Simulation summary

formula & symmetry & system & experiment & functional & remark & result \\
\hline
TiTaGaAl & Pmmm, orthorhombic & - & - & MACE-MPA-0 (machine-learned potential) & - & compression modulus 145 GPa \\
InAl3As2P2 & P3m1 & - & - & DFT-r2SCAN & - & min. optical phonon freq. at Γ (imag. as negative) 54.17 1/cm \\
CaOF & C2/m, monoclinic & - & - & DFT-PBEsol & - & calculated energy band gap 3.57 eV \\
LaAu5F8 & I-4m2, tetragonal & - & - & DFT-PBEsol & - & directionally averaged hole effective mass (harmonic mean) 1.423 m₀ \\
AlCl3 & R-3, rhombohedral & pressurized to 6 GPa & AlCl3 (hexagonal) at ambient pressure: density = 2.44 g/cm³ (298 K, fused solid) & HSE06+D3 & - & lattice constant a 5.715 Å; lattice parameter c 16.09 Å; calculated density 2.918 g/cc; average distance from each atom to its closest neighbor 2.278 Å; minimum distance from Cl to its nearest neighbors 2.278 Å; largest Cl–ligand distance in the first coordination shell 2.280 Å \\
Pd3Zn & Pm-3m, cubic & - & - & DFT (LDA) & doubtful & N(E) within ~0.2 eV of E_F 0.987 states/eV per atom \\
Sr4N2BrI & R-3m & - & - & DFT (LDA) & - & formation energy -1.54 eV atom⁻¹ \\
MnSi & Pm-3m, cubic & - & - & PET-OMAD-S (machine-learned potential) & - & polycrystalline shear modulus in the Voigt-Reuss-Hill approximation 99.64 GPa; aggregate Young's modulus Y (VRH) 261.7 GPa; C11 318.5 GPa; C12 190.9 GPa; C44 134.3 GPa; ν_VRH 0.313 \\
ReInAl2 & I4/mmm & - & - & DFT-PBEsol & - & N(E) within ~0.2 eV of E_F 0.467 states/eV per atom; avg. Fermi velocity v_F 3.725 10⁵ m/s; polycrystalline shear modulus in the Voigt-Reuss-Hill approximation 58.11 GPa; aggregate Young's modulus Y (VRH) 154.2 GPa; C11 201.5 GPa; C12 159.6 GPa \\
NbAu & Cmme, orthorhombic & - & - & DFT-r2SCAN & - & N(E) within ~0.2 eV of E_F 0.633 states/eV per atom; avg. Fermi velocity v_F 5.256 10⁵ m/s \\
In4Ga3AlAs8 & P-4m2, tetragonal & - & - & DFT-HSE06 & - & calculated lowest direct bandgap 0.856 eV \\
Ti2AgAl3 & R-3m, rhombohedral & - & - & DFT (LDA) & - & total magnetic moment per atom 0.00 μ_B/atom \\
ScAlWO6 & P-31c, trigonal & - & - & DFT-r2SCAN & - & volume per atom 10.4 Å³ per atom \\
NaInH4 & Cmcm, orthorhombic & - & - & optB88-vdW & - & formation energy 0.00 eV atom⁻¹ \\
Au2Ag3 & R-3m, rhombohedral & - & - & DFT-r2SCAN & - & lattice constant a 2.890 Å; lattice parameter c 35.96 Å; calculated density 13.75 g/cc; average distance from each atom to its closest neighbor 2.890 Å \\
LaRuZnB2 & I-4m2, tetragonal & - & - & PET-OMat-S (machine-learned potential) & - & formation energy -0.14 eV atom⁻¹ \\
Pb4Hg2Se3Te3 & Cm, monoclinic & - & - & AM05 & - & calculated energy band gap 0.00 eV \\
NbMo2 & Cmcm, orthorhombic & - & - & DFT-PBEsol & without LO-TO splitting & top zone-centre optical mode 264 1/cm \\
Ga4Sb3P & P-43m, cubic & - & - & DFT-PBEsol & - & N(E) within ~0.4 eV of E_F 0.061 states/eV per atom; ΔE_mix vs. F-43m GaP and F-43m GaSb 48.40 meV atom⁻¹ \\
TiVW2 & F-43m, cubic & - & - & DFT-HSE06 & - & compression modulus 235 GPa \\
Sr6Te3S2Se & C2, monoclinic & - & - & PET-OMAD-S (machine-learned potential) & - & polycrystalline shear modulus in the Voigt-Reuss-Hill approximation 25.55 GPa; aggregate Young's modulus Y (VRH) 63.47 GPa; frequency of the highest optical mode at Γ in the computed cell 208.6 1/cm; ΔE_mix vs. C2/m Sr6S5Se and C2/m Sr6Te5Se 31.80 meV atom⁻¹; ν_VRH 0.242; longitudinal sound speed in the polycrystalline material 4.045 km s⁻¹ \\
Y2ScInN4 & P4/mmm, tetragonal & +1.5% isotropic strain within the (001) plane & - & HSEsol & - & calculated lowest direct bandgap 0.585 eV \\
TaW2Ti & Pm, monoclinic & - & - & DFT-PBEsol & - & min. optical phonon freq. at Γ (imag. as negative) 126.5 1/cm; electron-phonon interaction constant lambda 0.554; mean free path of electrons at room temperature 4.968 nm \\
Zr3C2 & P-3m1, trigonal & +0.75% isotropic strain within the (11-20) plane & - & PET-MAD-S 1.6 (machine-learned potential) & - & volume per atom 16.2 Å³ per atom \\
BaSrMo2O8 & Pm, monoclinic & - & - & r²SCAN+SOC & - & volume per atom 16.4 Å³ per atom \\
AgSnSb & F-43m, cubic & - & - & HISS+SOC & - & volume per atom 26.2 Å³ per atom \\
Si7C & Cm, monoclinic & - & - & DFT-PBEsol & - & volume per atom 17.2 Å³ per atom \\
Mn4Co4BiSb3 & P-43m, cubic & - & - & PET-OMat-S (machine-learned potential) & - & formation energy -0.03 eV atom⁻¹ \\
CaCdSi & P4/nmm, tetragonal & at the lattice parameters of CaMgSi & - & DFT-r2SCAN & doubtful & ρ_ph(300 K) in the ab plane 67.11 micro-ohm cm; 300 K lattice-scattering resistivity along c 147.4 micro-ohm cm; electron-phonon interaction constant lambda 0.212; mean free path of electrons at room temperature 8.745 nm \\
LiHSe & Cc & -1.6% uniaxial strain along [001] & - & DFT-r2SCAN & - & min. optical phonon freq. at Γ (imag. as negative) 81.33 1/cm \\
SrNi2F6 & P-31m, trigonal & - & - & DFT-PBEsol & - & polycrystalline shear modulus in the Voigt-Reuss-Hill approximation 27.11 GPa; aggregate Young's modulus Y (VRH) 72.86 GPa; C11 116.2 GPa; C12 66.69 GPa; C13 61.84 GPa; C33 92.94 GPa \\
BeZn3SeTe2S & Pmm2, orthorhombic & - & - & DFT-PBEsol & - & formation energy -0.53 eV atom⁻¹ \\